DFT results

Cu-doped ZnTe (F-43m, 6.25% of Zn sites substituted, 1.1×10²¹ cm⁻³), ordered neutral dopants, r2SCAN+rVV10 lattice parameters of the pristine host, spin-orbit coupling neglected / LAK on r²SCAN geometries (remark: not checked against measurements) / no. of itinerant holes per dopant atom: 1
P-4m2 GaAlAs₂ doped with 1.4×10²¹ cm⁻³ Mg (12.5% of the Ga sites), non-SOC calculation, ordered alloy host at its undoped r2SCAN lattice constants, periodic neutral impurity array / TASK on r²SCAN geometries (remark: not checked against measurements) / no. of itinerant holes per dopant atom: 1
Be-doped GaSb (F-43m, 2.7×10²⁰ cm⁻³, 1.56% of Ga sites substituted), ordered neutral dopants, r2SCAN+rVV10 lattice parameters of the pristine host, spin-orbit coupling neglected / LAK on r²SCAN geometries (remark: not checked against measurements) / no. of itinerant holes per dopant atom: 1
CdTe (F-43m) with Sb on 3.12% of the Te sites (4.5×10²⁰ cm⁻³), periodic array of neutral dopants, at the undoped r2SCAN+rVV10 lattice, no spin-orbit coupling / TASK on r²SCAN geometries (remark: not checked against measurements) / no. of itinerant holes per dopant atom: 1